a-InGaZnO4 (low density, 5.53 g/cc), Ga atom (bonded to 4 O; to 5 O without the defect; 2.57 Å from the defect) at an O vacancy (charge 0; the missing O was bonded to 2 Ga and 2 Zn; nearest metals Ga at 1.2 Å, Zn at 1.8 Å, Zn at 1.9 Å, Ga at 2.6 Å and Ga at 2.9 Å); LAK on r2SCAN geometries (remark: such values missed their lab check; a learned potential made the glass); quadrupole coupling C_Q of ⁷¹Ga 11.2 MHz